In experiments on unstrained AlAs (F-43m), the band gap is 2.15 eV (300 K). Calculations on zinc-blende AlAs in F-43m (-0.75% biaxial strain in the (001) plane) with HSE06 yield a calculated electronic band gap of 2.06 eV.
Calculations on WCo2Ni in P4/mmm (on the lattice of TiCo2Ni) with WC yield an average DOS within approximately ±0.2 eV of the Fermi level of 0.660 states/eV per atom, an average Fermi velocity of 2.317 10⁵ m/s and a highest spin moment of any atom of 0.000 μ_B.